{"compound": "AgNiF3", "space_group": "R-3c, rhombohedral", "method": "r²SCAN+U", "EFG V_zz (F) [×10²¹ V/m²]": 8.16, "F quadrupolar asymmetry parameter η_Q": 0.34}
{"compound": "Ag2GeTeO6", "space_group": "P-31c, trigonal", "method": "r2SCAN", "EFG V_zz (Te) [×10²¹ V/m²]": 3.35, "Te quadrupolar asymmetry parameter η_Q": 0.00, "EFG V_zz (O) [×10²¹ V/m²]": 10.1, "O quadrupolar asymmetry parameter η_Q": 0.99, "O NQCC (absolute value) [MHz]": 6.26, "highest nuclear quadrupole resonance frequency of oxygen [MHz]": 1.66}
{"compound": "Ti3Ru4In", "space_group": "R-3m", "method": "r2SCAN", "EFG V_zz (In) [×10²¹ V/m²]": 1.88, "In quadrupolar asymmetry parameter η_Q": 0.00, "In NQCC (absolute value) [MHz]": 35.1, "highest nuclear quadrupole resonance frequency of indium [MHz]": 5.85}
{"compound": "CaPdZn11", "space_group": "C2/m, monoclinic", "method": "r2SCAN", "EFG V_zz (Ca) [×10²¹ V/m²]": -1.00, "Ca quadrupolar asymmetry parameter η_Q": 0.13, "Ca NQCC (absolute value) [MHz]": 0.988, "highest nuclear quadrupole resonance frequency of calcium [MHz]": 0.211, "EFG V_zz (Pd) [×10²¹ V/m²]": 0.84, "Pd quadrupolar asymmetry parameter η_Q": 0.99}
{"compound": "K2CdBiH", "space_group": "P21/m, monoclinic", "method": "r²SCAN+rVV10", "EFG V_zz (Cd) [×10²¹ V/m²]": 7.16, "Cd quadrupolar asymmetry parameter η_Q": 0.75, "EFG V_zz (Bi) [×10²¹ V/m²]": 21.5, "Bi quadrupolar asymmetry parameter η_Q": 0.81, "Bi NQCC (absolute value) [MHz]": 219, "highest nuclear quadrupole resonance frequency of bismuth [MHz]": 34.5}
{"compound": "Y2Cu2Sb", "space_group": "P4/mbm, tetragonal", "method": "r2SCAN", "EFG V_zz (Sb) [×10²¹ V/m²]": -17.2, "Sb quadrupolar asymmetry parameter η_Q": 0.00, "Sb NQCC (absolute value) [MHz]": 226, "highest nuclear quadrupole resonance frequency of antimony [MHz]": 67.9}
{"compound": "CoGeTeO6", "space_group": "P-31c, trigonal", "method": "r²SCAN+U", "EFG V_zz (Co) [×10²¹ V/m²]": 8.89, "Co quadrupolar asymmetry parameter η_Q": 0.00, "Co NQCC (absolute value) [MHz]": 90.3, "highest nuclear quadrupole resonance frequency of cobalt [MHz]": 19.3, "EFG V_zz (Ge) [×10²¹ V/m²]": 2.32, "Ge quadrupolar asymmetry parameter η_Q": 0.00}
{"compound": "PtCuAu3", "space_group": "C2/c, monoclinic", "method": "r2SCAN", "EFG V_zz (Cu) [×10²¹ V/m²]": -1.09, "Cu quadrupolar asymmetry parameter η_Q": 0.78, "Cu NQCC (absolute value) [MHz]": 5.78, "highest nuclear quadrupole resonance frequency of copper [MHz]": 3.17}
{"compound": "Ba2SrSnSe4", "space_group": "P2/m, monoclinic", "method": "r²SCAN+rVV10", "EFG V_zz (Sr) [×10²¹ V/m²]": 1.24, "Sr quadrupolar asymmetry parameter η_Q": 0.15, "Sr NQCC (absolute value) [MHz]": 9.13, "highest nuclear quadrupole resonance frequency of strontium [MHz]": 1.52, "EFG V_zz (Sn) [×10²¹ V/m²]": 0.37, "Sn quadrupolar asymmetry parameter η_Q": 0.20}
{"compound": "Ag4Zn4Ga", "space_group": "I4/mmm", "method": "r2SCAN", "EFG V_zz (Ga) [×10²¹ V/m²]": -1.00, "Ga quadrupolar asymmetry parameter η_Q": 0.00, "Ga NQCC (absolute value) [MHz]": 4.14, "highest nuclear quadrupole resonance frequency of gallium [MHz]": 2.07}
{"compound": "TiMnAl2", "space_group": "Cmcm, orthorhombic", "method": "r2SCAN", "EFG V_zz (Ti) [×10²¹ V/m²]": -2.86, "Ti quadrupolar asymmetry parameter η_Q": 0.39, "Ti NQCC (absolute value) [MHz]": 17.1, "highest nuclear quadrupole resonance frequency of titanium [MHz]": 3.60, "EFG V_zz (Mn) [×10²¹ V/m²]": 4.17, "Mn quadrupolar asymmetry parameter η_Q": 0.86}
{"compound": "C14H13AuClN3", "space_group": "P-1, triclinic", "method": "r²SCAN+rVV10", "EFG V_zz (Cl) [×10²¹ V/m²]": 15.2, "Cl quadrupolar asymmetry parameter η_Q": 0.04, "Cl NQCC (absolute value) [MHz]": 30.1, "highest nuclear quadrupole resonance frequency of chlorine [MHz]": 15.0}
{"compound": "YRu2RhB2", "space_group": "Cmmm, orthorhombic", "method": "r2SCAN", "EFG V_zz (Y) [×10²¹ V/m²]": 12.1, "Y quadrupolar asymmetry parameter η_Q": 0.40, "EFG V_zz (Ru) [×10²¹ V/m²]": 5.28, "Ru quadrupolar asymmetry parameter η_Q": 0.85, "Ru NQCC (absolute value) [MHz]": 58.8, "highest nuclear quadrupole resonance frequency of ruthenium [MHz]": 15.9}
{"compound": "Tl(HF)2(AsF6)", "space_group": "C2/m, monoclinic", "method": "r2SCAN", "EFG V_zz (H) [×10²¹ V/m²]": 3.63, "H quadrupolar asymmetry parameter η_Q": 0.00, "H NQCC (absolute value) [MHz]": 0.251, "highest nuclear quadrupole resonance frequency of hydrogen [MHz]": 0.188}
{"compound": "Mg4CdIn3", "space_group": "P4/mmm", "method": "r2SCAN", "EFG V_zz (Cd) [×10²¹ V/m²]": -1.38, "Cd quadrupolar asymmetry parameter η_Q": 0.00}
{"compound": "Y3MgRhIr2Sn2", "space_group": "Amm2, orthorhombic", "method": "r2SCAN", "EFG V_zz (Mg) [×10²¹ V/m²]": -0.81, "Mg quadrupolar asymmetry parameter η_Q": 0.02, "Mg NQCC (absolute value) [MHz]": 3.91, "highest nuclear quadrupole resonance frequency of magnesium [MHz]": 1.17, "EFG V_zz (Rh) [×10²¹ V/m²]": -3.20, "Rh quadrupolar asymmetry parameter η_Q": 0.56}